{"compound": "Pd3Ag", "space_group": "Cmmm", "method": "GGA-PBEsol", "cell volume per atom [A^3/atom]": 15}